formula & symmetry & case & method & remark & theoretical band-gap energy [eV] & experiment \\
\hline
rhombohedral InB$_{3}$As$_{2}$Sb$_{2}$ & R3m, #160 & - & DFT-PBEsol & - & 0.00 & - \\
AgAlSe2 & P3m1 & +1.5% uniaxial strain along [1-100] & evGW0@r2SCAN & - & 2.07 & unstrained AgAlSe2 (chalcopyrite, I-42d): band gap = 2.55 eV \\
orthorhombic TiSi$_{2}$C$_{3}$ & Pmm2, #25 & in the unit cell of ZrSi$_{2}$C$_{3}$ & DFT-PBEsol & - & 1.02 & - \\
orthorhombic AlBN$_{2}$ & Pmn2$_{1}$, #31 & pressurized to 12 GPa & DD-RSH-CAM & - & 6.52 & - \\
rhombohedral Hf$_{3}$S$_{3}$Se$_{2}$Te & R3, #146 & - & DD-RSH-CAM & - & 1.10 & - \\
tetragonal Cs$_{3}$VO$_{4}$ & I$\bar{4}$2m, #121 & - & DFT-HSE06 & - & 4.51 & - \\
MgCN2 & R-3m & - & r2SCAN0 & - & 6.11 & - \\
HgBe4STe4 & R3m & - & HSEsol & - & 1.04 & - \\
tetragonal RbAgS & P4/nmm, #129 & - & r2SCAN0 & - & 2.64 & - \\
monoclinic CoPtSe$_{4}$ & P2/m, #10 & -3% uniaxial deformation along [010] & SG4 & - & 0.00 & - \\
orthorhombic Na$_{3}$AsS$_{4}$ & Pmn2$_{1}$, #31 & - & DSH & - & 4.93 & - \\
tetragonal Ba$_{2}$LaNbO$_{6}$ & I4/m, #87 & +1.6% uniaxial deformation along [100] & revM11 & - & 10.21 & - \\
tetragonal NaMg$_{4}$SbBi$_{2}$ & P4/mmm, #123 & - & DFT-r2SCAN & - & 0.69 & - \\
cubic VMn$_{2}$Al & Fm$\bar{3}$m, #225 & - & AM05 & doubtful & 0.00 & - \\
trigonal InAl$_{2}$P$_{2}$As & P3m1, #156 & biaxial ε$_{∥}$ = +4.5%, (10$\bar{1}$0) plane & B1WC & - & 1.11 & - \\
Hf2ZnN & P63/mmc & at 6 GPa & DFT-HSE06 & - & 0.00 & - \\
trigonal HfV$_{2}$S$_{6}$ & P$\bar{3}$1m, #162 & - & r2SCAN+D3(BJ)+SOC & - & 0.00 & - \\
orthorhombic ordered Mg$_{0.4}$Cd$_{0.6}$S & Imm2, #44 & biaxial ε$_{∥}$ = -1%, (100) plane & HISS & - & 3.29 & - \\
Na3LiSe2 & P-4m2 & - & rSCAN & - & 2.82 & - \\
monoclinic BaSrSn$_{4}$As$_{4}$ & P2/m, #10 & - & r2SCAN+rVV10 & - & 0.00 & - \\
TiPd5Zn & P4/mmm & - & TPSS & - & 0.00 & - \\
Mg2CdHg2Te5 & R3m & - & HISS & - & 1.23 & - \\
cubic CaAgRhH$_{6}$ & F$\bar{4}$3m, #216 & +0.75% uniaxial deformation along [001] & DFT-HSE06 & - & 3.35 & - \\
trigonal Mg$_{2}$Pb$_{2}$SSe$_{3}$ & P3m1, #156 & - & DFT-PBEsol & - & 0.94 & - \\